DFT results

[DD-PBE0 on HSE06 geometries] gallium(III) phosphide, Cr replacing Ga, charge -2, spin 5/2, about Td symmetry, nucleus: Cr with 4 P at 2.40 Å, part of the defect and with the most spin (remark: transition-metal guests' couplings missed their lab check; the orbital term is left out, and may be large): ⁵³Cr isotropic HFCC a_iso = 13.2 MHz, axial part (A∥ − A_iso)/2 of the ⁵³Cr hyperfine tensor = 0.00 MHz
[r2SCAN on HSE06 geometries] zinc-blende SiGe in F-43m, Cr replacing Si, an ordered alloy, charge 0, spin 1, about Td symmetry, nucleus: Cr with 4 Ge at 2.48 Å, part of the defect and with the most spin (remark: transition-metal guests' couplings missed their lab check; may be spin-contaminated; the orbital term is left out, and may be large; in a test radical the isotropic part was over 25% off the all-electron value): ⁵³Cr isotropic HFCC a_iso = -8.63 MHz, axial part (A∥ − A_iso)/2 of the ⁵³Cr hyperfine tensor = 0.00 MHz
[DFT-HSE06] tetragonal SrTiO3 in I4/mcm, Cr on Ti's site, charge 0, spin 1, about C1 symmetry, nucleus: Cr with 6 O at 1.80 to 2.01 Å, part of the defect and with the most spin (remark: transition-metal guests' couplings missed their lab check; some of the distortion may be the host's own; the orbital term is left out, and may be large): ⁵³Cr isotropic HFCC a_iso = 29.4 MHz, axial part (A∥ − A_iso)/2 of the ⁵³Cr hyperfine tensor = -13.2 MHz
[DFT-HSE06] diamond-cubic Ge in Fd-3m, interstitial Cr, at the measured lattice, charge +1, spin 5/2, about Td symmetry, nucleus: Cr with 10 Ge at 2.57 to 2.86 Å, part of the defect and with the most spin (remark: transition-metal guests' couplings missed their lab check; the orbital term is left out, and may be large): ⁵³Cr isotropic HFCC a_iso = 19.3 MHz, axial part (A∥ − A_iso)/2 of the ⁵³Cr hyperfine tensor = 0.00 MHz